HSE06 run on Ag2GeO3 (P2_12_12_1, No. 19) finished: formation enthalpy = -0.9 eV per atom
PET-OMAD-S (machine-learned potential) run on CsNa2InCl6 (R3, No. 146) finished: formation enthalpy = -1.6 eV per atom
r2SCAN+rVV10 run on ScAgSnS3 (Cmc21) finished: formation enthalpy = -1.2 eV per atom
MACE-MPA-0 (machine-learned potential) run on Ca4Cu (Pm-3m, No. 221) finished: formation enthalpy = 0.0 eV per atom
r2SCAN run on BaRh3B2 (P6/mmm) finished: formation enthalpy = -0.5 eV per atom
HSE06 run on YCuTe2 (P3m1, No. 156) finished: formation enthalpy = -1.1 eV per atom
r2SCAN+rVV10 run on Ta3NbAs4O4 (P1) finished: formation enthalpy = -1.4 eV per atom
SOGGA run on Ra4TeSeF4 (Cmmm) finished: formation enthalpy = -2.9 eV per atom
PET-OMat-S (machine-learned potential) run on AgGaGeSe4 (I-4) finished: formation enthalpy = -0.4 eV per atom
r2SCAN+rVV10 run on ordered CsNa0.5Li0.5ZnO2 (Cm, No. 8) finished: formation enthalpy = -1.6 eV per atom
PBEsol run on Pb2NH (P-3m1) finished: formation enthalpy = 0.5 eV per atom
GAM run on Ta2Nb (P4/nmm, No. 129) finished: formation enthalpy = 0.0 eV per atom
HSE06 run on ordered In1.5Ga0.5S2Te (P1, No. 1) finished: formation enthalpy = -0.6 eV per atom
r2SCAN+rVV10 run on ordered Mg0.4Cd0.2Zn0.4Se (I-4m2, No. 119) (remark: doubtful: it includes the strain energy of another functional's geometry) finished: formation enthalpy = -1.0 eV per atom
PBEsol run on In3Al2N4Sb (Imm2, No. 44) finished: formation enthalpy = -0.3 eV per atom
PBEsol run on BeCd3Te4 (Pmm2) finished: formation enthalpy = -0.3 eV per atom